Simulation summary

hybrid DFT (HSE06) gives ordered In0.25Ga0.75P (Pm, No. 6) (at 3 GPa) a lattice constant a of 6.403 Å, a lattice constant b of 3.878 Å, a lattice constant c of 6.744 Å, a density of 4.441 g/cm³, a mean distance to the nearest neighbour of 2.358 Å and a shortest distance from In to its first shell of neighbours of 2.470 Å.

hybrid DFT (HSE06) predicts that indium aluminum nitride (InAl2N3) (I-4m2, No. 119) (+1% biaxial strain in the (001) plane, other dimensions held) has a theoretical band gap of 2.84 eV.

optB88-vdW predicts that ordered Sr0.5Ca0.5Ge (Amm2, No. 38) has a volume of 27.7 Å³/atom.

WC predicts that φ-AgIn2 (I4/mcm) has a density of states within about 0.2 eV of the Fermi level of 0.402 states/eV per atom.

hybrid DFT (HSE06) predicts that the Pt-Ni-Cu-Ru compound PtNiCuRu (Pmmm, No. 47) has a theoretical band gap of 0.00 eV.

MVS gives GaGeO3 (P-31m, No. 162) (-1.2% uniaxial strain along [11-20]) a theoretical band gap of 3.74 eV.

vdW-DF3-opt2 predicts that LaPt5Al2 (I4/mmm) has a formation energy of -0.99 eV/atom.

PET-MAD-S 1.6 (machine-learned potential) gives Pt6CdAg3 (Pm) a shear modulus (Hill average) of 50.92 GPa, a Young's modulus (Hill average) of 138.7 GPa, a highest zone-centre vibration of the computed cell of 205.9 cm⁻¹, an energy of mixing from Pt3Ag2 and Pt3Cd2 in the R-3m structure of -8.953 meV/atom, a Poisson's ratio (Hill average) of 0.361 and a longitudinal speed of sound in a polycrystal of 3.765 km/s.

hybrid DFT (HSE06) gives ScAgGa (Amm2) a volume of 18.7 Å³/atom.

SevenNet-l3i5 (machine-learned potential) gives potassium bismuth titanium oxide (KBiTi2O6) (Pmm2, No. 25) a formation energy of -2.47 eV/atom.

r2SCAN+SOC predicts that W2Ru3Ir3 (Amm2) has a theoretical band gap of 0.00 eV.

DFT (r2SCAN) gives the Ti-Pt-Pd compound TiPt6Pd (P4/mmm, No. 123) (-1% biaxial strain in the (001) plane) a density of states within about 0.2 eV of the Fermi level of 0.848 states/eV per atom, an energy relative to the unstrained cell of 2.742 meV/atom and a mean in-plane stress, positive in tension of -3.069 GPa.

HLE17 predicts that francium cesium platinum hydride (FrCsPtH2) (Cmcm, No. 63) has an electron effective mass of 0.43 m_e.

GFN1-xTB (tight binding) predicts that 3R-MoSe2 (+1% uniaxial strain along [1-100]) has an energy relative to the unstrained cell of 0.723 meV/atom and a uniaxial stress, positive in tension of 1.142 GPa.

As measured, PbSe (Fm-3m) has a density of 8.1 g/cm³ (clausthalite, 288 K) and a = 6.12 Å (cF8). rVV10 gives rock-salt PbSe (Fm-3m, No. 225) a density of 7.775 g/cm³, a mean distance to the nearest neighbour of 3.126 Å, a lattice constant a of 6.253 Å and a mean distance from the Pb site to its 3 nearest neighbours of 3.126 Å.

SevenNet-l3i5 (machine-learned potential) gives Al2In4AsPSb4 (C2, No. 5) a lowest optical phonon at the zone centre (negative if imaginary) of 36.05 cm⁻¹.